DFT results

[rev-vdW-DF2] CHCOH adsorbed on the Ru (10-15) facet: ΔZPVE on adsorption = 0.02 eV, net QTAIM charge on the adsorbate = -0.63 e, adsorption-induced work function shift Δφ for a surface area of 1.35 nm² per adsorbate = -0.16 eV, harmonic ν_max of the adsorbate = 3624 cm⁻¹
[rev-vdW-DF2] SiH3OC(CH3)(CHC(CH3)(O)) adsorbate on Mo(111) (remark: a lower, chelated state may have been missed): ΔZPVE on adsorption = -0.17 eV, net QTAIM charge on the adsorbate = -1.64 e, adsorption-induced work function shift Δφ for a surface area of 1.2 nm² per adsorbate = -0.25 eV, harmonic ν_max of the adsorbate = 3063 cm⁻¹